ordered inverse spinel zinc orthostannate [#91], Ga(Sn); DD-RSH-CAM; nearest-neighbour Ga–O distance, charge state +1: 1.90 angstrom; Ga dopant offset from the lattice site at q = +1: 0.28 angstrom; nearest-neighbour Ga–O distance, charge state -1: 1.95 angstrom; Ga dopant offset from the lattice site at q = -1: 0.02 angstrom